DFT results

Task: estimate the LAK result for Au4In4Te3Se5 (P1) (remark: doubtful: it includes the strain energy of another functional's geometry).
Answer: formation energy referenced to the I-42m phases of AuInTe2 and AuInSe2 1.132 meV per atom